Computed values

Compound & Space group & Theory & Result \\
\hline
Fr$_4$CdP$_2$ & R$\bar{3}$m, rhombohedral & PET-MAD-S 1.6 (machine-learned potential) & Hill shear modulus 4.09 GPa; Hill-averaged Young's modulus 11.34 GPa; single-crystal elastic constant C11 26.02 GPa; single-crystal elastic constant C12 12.77 GPa; single-crystal elastic constant C13 9.43 GPa; single-crystal elastic constant C33 33.71 GPa \\
Sc$_4$O & Cmce, orthorhombic & MACE-MPA-0 (machine-learned potential) & Hill shear modulus 43.44 GPa; Hill-averaged Young's modulus 111.0 GPa; Poisson's ratio from the Hill-averaged bulk and shear moduli 0.277; aggregate compressional wave velocity V$_P$ 6.481 km s⁻¹; polycrystalline transverse sound velocity 3.599 km s⁻¹; Debye temperature from elastic constants 444.2 K \\
CsAgF$_4$ & P4/mmm, tetragonal & SevenNet-0 (machine-learned potential) & Hill shear modulus 12.39 GPa; Hill-averaged Young's modulus 33.57 GPa; single-crystal elastic constant C11 88.69 GPa; single-crystal elastic constant C12 15.84 GPa; single-crystal elastic constant C13 18.82 GPa; single-crystal elastic constant C33 63.94 GPa \\
Sc$_3$Au$_2$In & P4/mmm, tetragonal & SevenNet-l3i5 (machine-learned potential) & Hill shear modulus 21.31 GPa; Hill-averaged Young's modulus 58.91 GPa; single-crystal elastic constant C11 109.1 GPa; single-crystal elastic constant C12 71.02 GPa; single-crystal elastic constant C13 74.85 GPa; single-crystal elastic constant C33 92.81 GPa \\